Calculated properties

GaVO3 [P21/m] / r2SCAN+U / average Bader volume of Ga 8.0 Å³ / average Bader volume of V 9.1 Å³ / average Bader volume of O 13.2 Å³
La₄RuPd [C2/c] / r2SCAN / average Bader volume of La 28.4 Å³ / average Bader volume of Ru 26.7 Å³ / average Bader volume of Pd 34.9 Å³
NaLi₂UCl₆ [R3] / r2SCAN+U / average Bader volume of Na 9.5 Å³ / average Bader volume of Li 3.8 Å³ / average Bader volume of U 22.3 Å³ / average Bader volume of Cl 33.1 Å³
Pd₄Te₃Br₄ [P1̄] / r2SCAN+rVV10 / average Bader volume of Pd 18.9 Å³ / average Bader volume of Te 30.6 Å³ / average Bader volume of Br 32.1 Å³
Fr₃As₂Br₉ [P3̄m1] / r2SCAN+rVV10 / average Bader volume of Fr 41.2 Å³ / average Bader volume of As 16.1 Å³ / average Bader volume of Br 36.5 Å³
MgNbOsAl [F4̄3m] / r2SCAN / average Bader volume of Mg 5.1 Å³ / average Bader volume of Nb 15.7 Å³ / average Bader volume of Os 32.5 Å³ / average Bader volume of Al 8.9 Å³
RbCaTaS₄ [P2₁/m] / r2SCAN+rVV10 / average Bader volume of Rb 28.5 Å³ / average Bader volume of Ca 14.1 Å³ / average Bader volume of Ta 14.1 Å³ / average Bader volume of S 34.7 Å³
CaMn₂Al₉ [P6/mmm] / r2SCAN / average Bader volume of Ca 13.9 Å³ / average Bader volume of Mn 21.7 Å³ / average Bader volume of Al 15.6 Å³
BaNp₄O₁₂ [C2/m] / r2SCAN+U / average Bader volume of Ba 21.5 Å³ / average Bader volume of Np 15.3 Å³ / average Bader volume of O 16.6 Å³
PtU₂S₄ [Fdd2] / r2SCAN / average Bader volume of Pt 21.1 Å³ / average Bader volume of U 18.7 Å³ / average Bader volume of S 22.8 Å³
Y3FeGa3Sn2 [P-62m] / r2SCAN / average Bader volume of Y 16.7 Å³ / average Bader volume of Fe 17.6 Å³ / average Bader volume of Ga 20.7 Å³ / average Bader volume of Sn 32.9 Å³
YNiGaAl₃ [Cmcm] / r2SCAN / average Bader volume of Y 15.7 Å³ / average Bader volume of Ni 24.8 Å³ / average Bader volume of Ga 20.8 Å³ / average Bader volume of Al 13.5 Å³